First-principles data

[PBEsol ΔSCF on r²SCAN+rVV10 geometries] uncovered (110) face of molybdenum, surface Mo atom (bonded to 10 Mo, and to Cl of the adsorbate; level with the adsorbate-free surface's top heavy atom; one of 4 alike) beside reacted BCl3 (split into BCl (on Mo) and 2 × Cl (on Mo)), surface concentration Γ = 0.89 nm⁻² (remark: its lab check passed, but had no case like this; other products may be lower): EB(Mo 3d5/2) (EF = 0, calibrated to one experimental line) = 227.74 eV, Mo 3d5/2 binding energy shift relative to the substrate peak = -0.16 eV